First-principles data

Ba2SrSO6 (space group Fm-3m), P = 3 GPa
functional: r²SCAN
volume: 13.4 Å³ per atom

RhCu4 (space group I4/m)
functional: AM05
volume: 11.8 Å³ per atom